We ran rev-vdW-DF2 on H(ads) on Ir(111) precovered with acac (C5H7O2) at 1.9 ligands/nm² (1.61 nm² cell, acac: acetylacetonate) and found that its shortest adsorbate-to-substrate H–Ir bond distance is 1.60 Å.